DFT results

At the r²SCAN+U level, beta-chromic arsenate shows a phonon cutoff frequency of 936 cm-1, a highest long-wavelength LO phonon frequency ωLO of 936 cm-1, a phonon band center of 438 cm-1, a ΘD from the first moment of the phonon DOS of 840 K, a width of the widest forbidden frequency range between phonon bands of 80 cm-1 and a zero-point energy of 81.4 meV per atom. According to DFT (r2SCAN), Sr2InOsO6 [P21/c] has a phonon cutoff frequency of 777 cm-1, a phonon band center of 306 cm-1, a ΘD from the first moment of the phonon DOS of 586 K, a width of the widest forbidden frequency range between phonon bands of 72 cm-1, a zero-point energy of 56.8 meV per atom and a cv at 298 K of 0.352 J/(g K). At the DFT (r2SCAN) level, β-lutetium disilicate shows a phonon cutoff frequency of 1172 cm-1, a highest long-wavelength LO phonon frequency ωLO of 1172 cm-1, a phonon band center of 449 cm-1, a ΘD from the first moment of the phonon DOS of 862 K, a width of the widest forbidden frequency range between phonon bands of 155 cm-1 and a zero-point energy of 83.5 meV per atom. At the DFT (r2SCAN) level, ZnMgSrF6 [P-31c, #163] shows a phonon cutoff frequency of 529 cm-1, a highest long-wavelength LO phonon frequency ωLO of 529 cm-1, a phonon band center of 261 cm-1, a ΘD from the first moment of the phonon DOS of 501 K, a width of the widest forbidden frequency range between phonon bands of 0 cm-1 and a zero-point energy of 48.6 meV per atom. At the r²SCAN+rVV10 level, AlGaSb2 [R3m, #160] shows a phonon cutoff frequency of 335 cm-1, a highest long-wavelength LO phonon frequency ωLO of 332 cm-1, a phonon band center of 174 cm-1, a ΘD from the first moment of the phonon DOS of 333 K, a width of the widest forbidden frequency range between phonon bands of 76 cm-1 and a zero-point energy of 32.3 meV per atom. At the DFT (r2SCAN) level, cadmium niobate [Ima2, #46] shows a phonon cutoff frequency of 911 cm-1, a highest long-wavelength LO phonon frequency ωLO of 901 cm-1, a phonon band center of 315 cm-1, a ΘD from the first moment of the phonon DOS of 604 K, a width of the widest forbidden frequency range between phonon bands of 82 cm-1 and a zero-point energy of 58.5 meV per atom. According to r²SCAN+rVV10, aluminium trichloride [C2/m, #12] has a phonon cutoff frequency of 496 cm-1, a highest long-wavelength LO phonon frequency ωLO of 496 cm-1, a phonon band center of 233 cm-1, a ΘD from the first moment of the phonon DOS of 446 K, a width of the widest forbidden frequency range between phonon bands of 12 cm-1 and a zero-point energy of 43.2 meV per atom. At the r²SCAN+U level, MoNiF6 [R-3, #148] shows a phonon cutoff frequency of 669 cm-1, a highest long-wavelength LO phonon frequency ωLO of 667 cm-1, a phonon band center of 287 cm-1, a ΘD from the first moment of the phonon DOS of 550 K, a width of the widest forbidden frequency range between phonon bands of 0 cm-1 and a zero-point energy of 53.3 meV per atom. At the r²SCAN+U level, CrFeZnO4 [Imma, #74] shows a phonon cutoff frequency of 676 cm-1, a phonon band center of 375 cm-1, a ΘD from the first moment of the phonon DOS of 719 K, a width of the widest forbidden frequency range between phonon bands of 0 cm-1, a zero-point energy of 69.7 meV per atom and a cv at 298 K of 0.553 J/(g K). According to DFT (r2SCAN), Mg3ZnO4 [Pmmm] has a phonon cutoff frequency of 687 cm-1, a highest long-wavelength LO phonon frequency ωLO of 687 cm-1, a phonon band center of 367 cm-1, a ΘD from the first moment of the phonon DOS of 705 K, a width of the widest forbidden frequency range between phonon bands of 0 cm-1 and a zero-point energy of 68.3 meV per atom. According to DFT (r2SCAN), W2C [Pbcn] has a phonon cutoff frequency of 734 cm-1, a phonon band center of 317 cm-1, a ΘD from the first moment of the phonon DOS of 609 K, a width of the widest forbidden frequency range between phonon bands of 381 cm-1, a zero-point energy of 59.0 meV per atom and a cv at 298 K of 0.155 J/(g K). Experiment gives W2C (phase not stated) a Debye temperature of 330 K. According to r²SCAN+rVV10, CrGeS3 [P21/m, #11] (remark: may be too low, without LO-TO splitting) has a phonon cutoff frequency of 361 cm-1. At the DFT (r2SCAN) level, PtBa2H6 [Cmce, #64] shows a phonon cutoff frequency of 2041 cm-1, a phonon band center of 677 cm-1, a ΘD from the first moment of the phonon DOS of 1299 K, a width of the widest forbidden frequency range between phonon bands of 523 cm-1, a zero-point energy of 125.9 meV per atom and a cv at 298 K of 0.252 J/(g K). According to r²SCAN+U+rVV10, MnOF3 [C2/c, #15] (remark: has imaginary modes; may be too low, without LO-TO splitting) has a phonon cutoff frequency of 1605 cm-1. According to DFT (r2SCAN), Ti2Zr2C3 [C2/m, #12] has a phonon cutoff frequency of 652 cm-1, a phonon band center of 375 cm-1, a ΘD from the first moment of the phonon DOS of 719 K, a width of the widest forbidden frequency range between phonon bands of 103 cm-1, a zero-point energy of 69.7 meV per atom and a cv at 298 K of 0.418 J/(g K). According to r²SCAN+U, CoMgCaF6 [P-31c, #163] has a phonon cutoff frequency of 550 cm-1, a highest long-wavelength LO phonon frequency ωLO of 550 cm-1, a phonon band center of 281 cm-1, a ΘD from the first moment of the phonon DOS of 539 K, a width of the widest forbidden frequency range between phonon bands of 0 cm-1 and a zero-point energy of 52.2 meV per atom.